Simulation summary

Sr<sub>2</sub>SnI<sub>6</sub> in R-3m, rhombohedral was studied in HSE06+D3, where its theoretical lowest direct bandgap equals 2.864 eV.